Crystal & Symmetry & Case & Theory & Remark & Result \\
\hline
Al$_8$CuY$_2$ & P4/mmm & - & r2SCAN & - & energy cost of the most favourable interchange of two atoms of different species 1.09 eV \\
Tm$_2$CaTe$_4$ (10-1) surface & P2/m & - & r2SCAN+rVV10 & - & surface energy γ 0.54 J/m^2 \\
Nb$_4$Li$_2$O$_{11}$ & C2/c & - & DD-r2SCANH with spin-orbit coupling & - & calculated band gap 4.61 eV \\
Nb$_{16}$O & P4/mmm & nonmagnetic calculation & r2SCAN & - & atomic volume 17.4 Å³ per atom \\
BiZr4Te3 & P-6m2 & - & r2SCAN+D4 & - & ΔE$_f$ -0.82 eV/atom \\
Ni5ZrO4(BO3)2 & Pmc21 & - & r2SCAN & - & volumetric mass density 5.33 g/cc; signed distance to the hull of all other phases (positive above) 48 meV per atom; energy of cohesion 5.82 eV/atom \\
Bi$_2$Pb$_3$Te$_6$ & R-3m & - & r2SCAN+rVV10 & - & atomic volume 34.7 Å³ per atom \\
Cu3VO6 & Cmc21 & - & r2SCAN+U+rVV10 & - & volumetric mass density 4.60 g/cc; signed distance to the hull of all other phases (positive above) 103 meV per atom \\
MnTiSi$_2$ & Pbam & - & r2SCAN & - & volumetric mass density 5.01 g/cc; signed distance to the hull of all other phases (positive above) -16 meV per atom; energy of cohesion 4.89 eV/atom; density of states at the Fermi energy 0.31 per eV per atom \\
Hf2TiO6 & P21/c & - & HSE06 & - & calculated band gap 4.37 eV \\
β-V2N & P-31m & dilute Be solute & r2SCAN & - & solution energy of Be 1.31 eV; Be solution enthalpy at saturation 1.84 eV; change in supercell volume due to one Be atom -3.0 Å³ \\
Nd$_4$Sr$_3$O$_9$ & Cc & - & HSE06 & 4f levels left out & calculated band gap 5.40 eV \\